Calculated properties

Task: estimate the DFT-r2SCAN result for Ca6Al2O [C2/m].
Answer: phonon mean free path at which the normalized cumulative κ$_L$ reaches 0.5 (BTE with r2SCAN, T = 300 K) 6.0 nm and τ$_{4ph}$⁻¹/τ$_{tot}$⁻¹ for heat-carrying modes (r2SCAN-BTE, T = 300 K) 14.8 %

Task: estimate the DFT-r2SCAN result for SrFe$_2$OS$_2$ [Pmmn].
Answer: phonon mean free path at which the normalized cumulative κ$_L$ reaches 0.5 (BTE with r2SCAN, T = 300 K) 33.4 nm and τ$_{4ph}$⁻¹/τ$_{tot}$⁻¹ for heat-carrying modes (r2SCAN-BTE, T = 300 K) 8.1 %

Task: estimate the r²SCAN+rVV10 result for Ge$_2$Te$_3$ [P$\bar{3}$1m].
Answer: phonon mean free path at which the normalized cumulative κ$_L$ reaches 0.5 (BTE with r2SCAN, T = 300 K) 30.9 nm and τ$_{4ph}$⁻¹/τ$_{tot}$⁻¹ for heat-carrying modes (r2SCAN-BTE, T = 300 K) 6.0 %

Task: estimate the DFT-r2SCAN result for Sr2Nb2O7 [P-1].
Answer: phonon mean free path at which the normalized cumulative κ$_L$ reaches 0.5 (BTE with r2SCAN, T = 300 K) 11.8 nm and τ$_{4ph}$⁻¹/τ$_{tot}$⁻¹ for heat-carrying modes (r2SCAN-BTE, T = 300 K) 10.3 %